Computed values

DFT-PBEsol predicts that LiScZn4Ge4 in P4mm has a density of 5.675 g/cm3, a mean distance to the closest neighbouring atom of 2.545 Å, an a-axis length of 4.051 Å, a lattice parameter c of 10.77 Å and an average distance from the Sc site to its 16 nearest neighbors of 3.218 Å.
DFT-PBE gives rock-salt tin monophosphide a density of 5.703 g/cm3, a mean distance to the closest neighbouring atom of 2.793 Å, an a-axis length of 5.586 Å and an average distance from the P site to its 6 nearest neighbors of 2.793 Å. In the lab, SnP (Fm-3m) shows a density of 5.86 g/cm³ (NaCl type, high-pressure phase quenched to ambient, powder X-ray diffraction) and a = 5.536 Å (NaCl type, high-pressure phase quenched to ambient, powder X-ray diffraction).
DFT-PBE predicts that Al5GaWO12 in P1 has a density of 5.340 g/cm3, a mean distance to the closest neighbouring atom of 1.891 Å, an a-axis length of 5.696 Å, a unit-cell edge length b of 5.757 Å, a lattice parameter c of 5.757 Å and an average distance from the Ga site to its 6 nearest neighbors of 2.028 Å.
DFT-PBEsol gives MgZnSi2Sb4 in I-4 a density of 4.591 g/cm3, a mean distance to the closest neighbouring atom of 2.619 Å, an a-axis length of 6.188 Å, a lattice parameter c of 11.95 Å and an average distance from the Si site to its 4 nearest neighbors of 2.595 Å.